First-principles data

LuScTi2O7 (C2, monoclinic), vanadium at the Ti position, 16.7% V by PBE+U → total spin magnetic moment of the cell 1 μB, highest spin magnetic moment among all atomic sites 0.906 μB
As, Se substituting for As in a sheet, under +2% of biaxial strain in its plane, 1 in 32 by LDA (remark: doubtful) → total spin magnetic moment of the cell 0.499 μB, highest spin magnetic moment among all atomic sites 0.061 μB
rocksalt RbI (Fm-3m, cubic), Te at the I position, 1 in 16 by PBE+D3(BJ) → total spin magnetic moment of the cell 0.996 μB, highest spin magnetic moment among all atomic sites 0.416 μB
Al8Se5S3 (P3m1, trigonal), neutral Al-site vacancy (site 3 of 8), 48-atom cell by PBE+D3(BJ) (remark: doubtful: the moment doesn't fit the electron count, so bands are partly filled on this k-mesh) → total spin magnetic moment of the cell 0.625 μB, highest spin magnetic moment among all atomic sites 0.029 μB
Li4SSe (R-3m, rhombohedral), P at the S position, 1 in 4 by PBEsol → total spin magnetic moment of the cell 1 μB, highest spin magnetic moment among all atomic sites 0.359 μB
Si3GeO8 (P1, triclinic), Ga at the Si position (site 1 of 3), 1 in 6 by r2SCAN → total spin magnetic moment of the cell 1 μB, highest spin magnetic moment among all atomic sites 0.238 μB
Ga4P2AsSb (R3m, rhombohedral), Sn at the Sb position, 1 in 4 by LDA (remark: doubtful) → total spin magnetic moment of the cell 0.002 μB, highest spin magnetic moment among all atomic sites 0.000 μB
PbF2 (Immm), O substituting for F, under +1.6% of biaxial strain in the (110) plane, 6.25% O by PBEsol → total spin magnetic moment of the cell 1 μB, highest spin magnetic moment among all atomic sites 0.466 μB
In2AsP (P-4m2, tetragonal), neutral As-site vacancy, 32-atom cell by PBEsol (remark: doubtful) → total spin magnetic moment of the cell 0.238 μB, highest spin magnetic moment among all atomic sites 0.007 μB
Al7P2As5 (R3m, rhombohedral), S at the As position (site 4 of 5), 1 in 15 by PBE (remark: doubtful) → total spin magnetic moment of the cell 0.101 μB, highest spin magnetic moment among all atomic sites 0.004 μB
wurtzite AlAs (P63mc, hexagonal), neutral Al-site vacancy, 36-atom cell by LDA → total spin magnetic moment of the cell 1.073 μB, highest spin magnetic moment among all atomic sites 0.168 μB
Mg2Zr3O8 (P63mc, hexagonal), neutral Zr-site vacancy, 26-atom cell by r2SCAN → total spin magnetic moment of the cell 4 μB, highest spin magnetic moment among all atomic sites 0.676 μB
Sn4S7Se (R3m, rhombohedral), As at the S position (site 2 of 3), 1 in 14 by TPSS (remark: doubtful: the moment doesn't fit the electron count, so bands are partly filled on this k-mesh) → total spin magnetic moment of the cell 0.778 μB, highest spin magnetic moment among all atomic sites 0.184 μB
Al2TeSe, As at the Te position (site 3 of 3) in a sheet, 16.7% As by PBE → total spin magnetic moment of the cell 1 μB, highest spin magnetic moment among all atomic sites 0.214 μB
willemite-II Si3N4, neutral N-site vacancy, 28-atom cell by LDA → total spin magnetic moment of the cell 1 μB, highest spin magnetic moment among all atomic sites 0.254 μB
Lu3GaO6 (R-3, rhombohedral), Pb at the Ga position (site 2 of 2), 1 in 4 by r²SCAN+rVV10 → total spin magnetic moment of the cell 1 μB, highest spin magnetic moment among all atomic sites 0.159 μB
Li16Nb2N8O (R-3, rhombohedral), neutral native N interstitial, 27-atom cell by LDA → total spin magnetic moment of the cell 1 μB, highest spin magnetic moment among all atomic sites 0.382 μB
Sn2GeSiO8 (P2, monoclinic), In at the Ge position, 1 in 4 by PBEsol → total spin magnetic moment of the cell 1 μB, highest spin magnetic moment among all atomic sites 0.090 μB
Y2ZnSe4 spinel, Zr at the Y position, 25% Zr by PBE (remark: doubtful) → total spin magnetic moment of the cell 0.377 μB, highest spin magnetic moment among all atomic sites 0.141 μB
WSTe (P-6m2, hexagonal), neutral W-site vacancy (next to 6 Te), 36-atom cell by r2SCAN (remark: doubtful) → total spin magnetic moment of the cell 0.373 μB, highest spin magnetic moment among all atomic sites 0.046 μB
ReO3-type AlF3, neutral interstitial H, 32-atom cell by LDA → total spin magnetic moment of the cell 1 μB, highest spin magnetic moment among all atomic sites 0.858 μB
chalcopyrite CuGaSe2, Ni at the Cu position, 1 in 8 by PBE → total spin magnetic moment of the cell 1.074 μB, highest spin magnetic moment among all atomic sites 0.705 μB
BaSrTi2O6 (R3m, rhombohedral), neutral Ti-site vacancy (site 2 of 2), 30-atom cell by r2SCAN → total spin magnetic moment of the cell 4 μB, highest spin magnetic moment among all atomic sites 0.863 μB
hexagonal WO3 (P6/mmm), neutral W vacancy, 24-atom cell by PBEsol (remark: doubtful: the moment doesn't fit the electron count, so bands are partly filled on this k-mesh) → total spin magnetic moment of the cell 2.667 μB, highest spin magnetic moment among all atomic sites 0.278 μB